DFT results

A neutral Y atom on Al's site in AlN(000-1) covered with H (0.75 ML H (per top-layer atom), cell area 1.00 nm²) was studied in r2SCAN+rVV10 (remark: includes a rearrangement of the surface), where its mean length of the Y atom's bonds to the host (in the fourth atomic layer) equals 2.29 Å.